DFT results

We ran PBEsol on HSE06 geometries on a C–Ta defect pair (C_O–Ta_Zr) in m-zirconium(IV) oxide (charge 0, spin 1/2, on the O site with 4 Zr at a mean 2.21 Å, about C1 symmetry, nucleus: Ta with 6 O at 1.95 to 2.28 Å and 1 C at 2.04 Å, part of the defect, 2.04 Å from the atom with the most spin) (remark: transition-metal guests' couplings missed their lab check; this charge is never the stable one; the isotropic part lacks core polarization) and found that its axial ¹⁸¹Ta hyperfine coupling b (A∥ = a + 2b) is 3.36 MHz.